| Formula | Symmetry | System | Functional | Result |
|---|---|---|---|---|
| Zn2PN3 | Cmc2_1, orthorhombic | (010) plane strained biaxially by -2% | HSE | calculated smallest direct gap 5.078 eV |
| YAlPAs | R3m, rhombohedral | - | r2SCAN+D3(BJ)-ATM | harmonic mean of the directional hole effective masses 0.383 m0 |
| Cu3In | P6_3/mmc, hexagonal | - | GGA-PBEsol | V/N 13.6 Å³ per atom |
| AlGaPBi | Cc, monoclinic | - | r²SCAN | harmonic mean of the directional hole effective masses 0.138 m0; alloy formation enthalpy from the I-42d parent compounds Al2PBi and Ga2PBi 3.612 meV per atom |